DFT results

TM predicts that In substituting for Ca (site 2 of 2) in two-layer pseudowollastonite (CaSiO3) (C2/c) (1 in 6) has a theoretical largest gap near EF of 2.292 eV and a theoretical highest occupied to lowest unoccupied eigenvalue gap of 0.309 eV.
hybrid DFT (HSE06) predicts that triclinic Ca₃Zr₃Te₃SO₁₇ (P1) has a theoretical largest gap near EF of 3.280 eV and a theoretical highest occupied to lowest unoccupied eigenvalue gap of 3.280 eV.
DFT-PBEsol predicts that a Zr-for-Hf substitution in monoclinic barium hafnium selenide Ba₂HfSe₄ (P2₁/m) (substitution level 1/4) has a theoretical largest gap near EF of 1.894 eV and a theoretical highest occupied to lowest unoccupied eigenvalue gap of 1.894 eV.
r2SCAN+D3(BJ) gives a neutral O vacancy (site 1 of 3) in KNaGeO3 (Pna21) (48-atom cell) a theoretical largest gap near EF of 3.580 eV and a theoretical highest occupied to lowest unoccupied eigenvalue gap of 3.580 eV.